At the TASK level, Sb_{B} in Mg₃BN₃ (space group P4/mmm, no. 123) (site fraction 1/8) (remark: doubtful: the moment doesn't fit the electron count, so bands are partly filled on this k-mesh) shows a total magnetization of the cell of 0.667 Bohr magnetons and a largest local magnetic moment (spin contribution) of 0.185 Bohr magnetons.

According to DFT (PBEsol), a Cu₂InSn(001) slab (space group Pmmn, no. 59) (21.3 Å thick film) has a work function φ of 4.0 eV.

According to DFT (PBEsol), a Ga₃Al₂P₄Sb(010) slab (space group Imm2, no. 44) (7.9 Å thick film) has an electron affinity (EA) of 4.3 eV.

According to HSE06 hybrid DFT, Si_{Te} (q = 0) in Mg₂SiTe₄ (space group I4̄2m, no. 121) (supercell of 56 atoms) has a theoretical largest energy gap near the Fermi level of 2.054 eV and a theoretical E_gap (HOMO-LUMO) of 2.054 eV.